formula	symmetry	theory	result
Rb4TlBr6	P4/mnc	r²SCAN+rVV10	ε″ (interband, 3 eV) 0.52; ε″ (interband, 5 eV) 0.11
Y5Rh2Au2	Cmce	r²SCAN	ε″ (interband, 0.5 eV) 64; ε″ (interband, 0.75 eV) 44; ε″ (interband, 1 eV) 37; ε″ (interband, 1.25 eV) 30; ε″ (interband, 1.5 eV) 24; ε″ (interband, 2 eV) 18
Hf3PtAu2Zn3	P-62m	r²SCAN	ε″ (interband, 3 eV) 10; ε″ (interband, 5 eV) 9.4
Zr3Ag2	I4/mmm	r²SCAN	ε″ (interband, 0.5 eV) 72; ε″ (interband, 0.75 eV) 45; ε″ (interband, 1 eV) 25; ε″ (interband, 1.25 eV) 22; ε″ (interband, 1.5 eV) 25; ε″ (interband, 2 eV) 22
TbRh3B2	P6/mmm	r²SCAN	ε″ (interband, 0.5 eV) 38; ε″ (interband, 0.75 eV) 41; ε″ (interband, 1 eV) 27; ε″ (interband, 1.25 eV) 26; ε″ (interband, 1.5 eV) 28; ε″ (interband, 2 eV) 15
Sr2Au3Al5	Ibam	r²SCAN	ε″ (interband, 3 eV) 9.1; ε″ (interband, 5 eV) 5.2
Ta3Nb2Au2	P-1	r²SCAN	ε″ (interband, 3 eV) 16; ε″ (interband, 5 eV) 11
Tb4HfAl15	R-3m	r²SCAN	ε″ (interband, 0.5 eV) 70; ε″ (interband, 0.75 eV) 57; ε″ (interband, 1 eV) 47; ε″ (interband, 1.25 eV) 31; ε″ (interband, 1.5 eV) 28; ε″ (interband, 2 eV) 26
SrMgGaSn2	I-4m2	r²SCAN	ε″ (interband, 3 eV) 19; ε″ (interband, 5 eV) 5.2
Sc3Mg2Zr	P4/mmm	r²SCAN	ε″ (interband, 0.5 eV) 59; ε″ (interband, 0.75 eV) 50; ε″ (interband, 1 eV) 38; ε″ (interband, 1.25 eV) 26; ε″ (interband, 1.5 eV) 20; ε″ (interband, 2 eV) 16
Sc6OsTe2	P-62m	r²SCAN	ε″ (interband, 3 eV) 14; ε″ (interband, 5 eV) 8.1
TiPt12Sn3	P4/mmm	r²SCAN	ε″ (interband, 0.5 eV) 22; ε″ (interband, 0.75 eV) 23; ε″ (interband, 1 eV) 31; ε″ (interband, 1.25 eV) 30; ε″ (interband, 1.5 eV) 32; ε″ (interband, 2 eV) 38
La2MgIr4Ga3	P-4m2	r²SCAN	ε″ (interband, 3 eV) 16; ε″ (interband, 5 eV) 6.6
In2CrF4	I4/mmm	r²SCAN+U	ε″ (interband, 0.5 eV) 0.93; ε″ (interband, 0.75 eV) 1.2; ε″ (interband, 1 eV) 1.6; ε″ (interband, 1.25 eV) 1.0; ε″ (interband, 1.5 eV) 1.0; ε″ (interband, 2 eV) 0.77
InSnSe	I4/mmm	r²SCAN+rVV10	ε″ (interband, 0.5 eV) 25; ε″ (interband, 0.75 eV) 23; ε″ (interband, 1 eV) 29; ε″ (interband, 1.25 eV) 26; ε″ (interband, 1.5 eV) 19; ε″ (interband, 2 eV) 23
Ag5F2	C2/m	r²SCAN	ε″ (interband, 3 eV) 5.2; ε″ (interband, 5 eV) 3.4
Mo2RuPd	I4/mmm	r²SCAN	ε″ (interband, 3 eV) 27; ε″ (interband, 5 eV) 9.9
Y4BeI5	C2/m	r²SCAN+rVV10	ε″ (interband, 3 eV) 3.7; ε″ (interband, 5 eV) 3.1
Cu5Zn	P-62m	r²SCAN	ε″ (interband, 0.5 eV) 29; ε″ (interband, 0.75 eV) 8.7; ε″ (interband, 1 eV) 6.7; ε″ (interband, 1.25 eV) 10; ε″ (interband, 1.5 eV) 20; ε″ (interband, 2 eV) 9.4
Sr2MgPd4Ge3	P-4m2	r²SCAN	ε″ (interband, 3 eV) 6.1; ε″ (interband, 5 eV) 5.3
BaRhAl2	Cmcm	r²SCAN	ε″ (interband, 0.5 eV) 64; ε″ (interband, 0.75 eV) 52; ε″ (interband, 1 eV) 32; ε″ (interband, 1.25 eV) 18; ε″ (interband, 1.5 eV) 13; ε″ (interband, 2 eV) 7.9
L12 NbRu3	Pm-3m	r²SCAN	ε″ (interband, 3 eV) 24; ε″ (interband, 5 eV) 12
YNi2Zn5	Immm	r²SCAN	ε″ (interband, 3 eV) 12; ε″ (interband, 5 eV) 6.1
BaMg3Ag2	P6/mmm	r²SCAN	ε″ (interband, 3 eV) 4.6; ε″ (interband, 5 eV) 2.5